When an O atom (bonded to 2 In and 1 Zn; to 2 In and 2 Zn without the defect; 3.76 Å from the defect) at interstitial H (charge -1; as a hydroxyl; nearest metals Zn at 2.4 Å, Zn at 2.4 Å, Ga at 2.7 Å, In at 3.0 Å and Zn at 3.4 Å) in low-density non-crystalline InGaZnO4 (mass density 5.24 g/cm³) is calculated with r2SCAN meta-GGA (remark: such values missed their lab check; a learned potential made the glass; metals trap two of the electrons, and in HSE06 such forms are almost never as stable as charge +1; includes a lasting rearrangement of the glass), the quadrupole coupling C_Q of ¹⁷O is 5.29 MHz and the field-gradient asymmetry η is 0.47.